{"formula": "BaCaAu2As2", "sg": "P-3m1", "case": "(11-20) surface, 6.7 Å film", "xc": "HSEsol+SOC", "ionization energy [eV]": 3.99}
{"formula": "NbSn4S6Se4", "sg": "P3m1", "xc": "HSE06+D3(BJ)", "density of states within about 0.4 eV of the Fermi energy [states/eV per atom]": 0.120}
{"formula": "VCu2", "sg": "I4/mmm", "case": "(100) surface, 8.8 Å film", "xc": "r2SCAN", "density of states within about 0.2 eV of the Fermi energy [states/eV per atom]": 0.682, "spin polarization near the Fermi level [%]": 0.69, "largest atomic spin magnetic moment [μB]": 2.437}
{"formula": "Bi1 In1 S1", "case": "selenium at the sulfur position in a sheet, sublattice concentration 1/12", "xc": "PBEsol", "electron affinity χ [eV]": 3.61}
{"formula": "tetragonal ordered FeGe0.5Si0.5", "sg": "P4/mmm", "xc": "PBEsol", "enthalpy of formation [eV per atom]": -0.35}
{"formula": "Y2TaPd9", "sg": "P4/mmm", "case": "neutral Pd vacancy (site 4 of 4), 24-atom cell", "xc": "PBEsol", "density of states within about 0.4 eV of the Fermi energy [states/eV per atom]": 0.212}
{"formula": "HgZnS2", "sg": "Pmc21", "case": "Bi substituting for Zn, 1 in 8", "xc": "HSE06", "calculated largest energy gap near the Fermi level [eV]": 1.637, "calculated occupied-unoccupied gap [eV]": 0.000}
{"formula": "(0001) rhombohedral Mo2 Ti3 surface", "sg": "R-3m", "case": "4.6 Å thick", "xc": "EAM (force field)", "γ_surf [J m-2]": 1.89}
{"formula": "trigonal S1 Se3 Sn1 Ti1", "sg": "P3m1", "case": "neutral vacant tin site (next to 6 Se), 36-atom supercell, elemental reference states", "xc": "rVV10", "formation enthalpy [eV]": 3.40}
{"formula": "RhPdZnGa", "sg": "F-43m", "case": "(110) surface, 8.5 Å film", "xc": "r2SCAN", "calculated bandgap energy [eV]": 0.00}
{"formula": "Al", "sg": "I4/mmm", "case": "(110) surface, 4.0 Å film", "xc": "r2SCAN", "work function Φ [eV]": 4.52, "expt.": "Al (fcc, Fm-3m): work function 4.28 eV ((110) face)"}
{"formula": "Ir3PtGa4", "sg": "P4/mmm", "xc": "N12", "density of states within about 0.4 eV of the Fermi energy [states/eV per atom]": 0.265}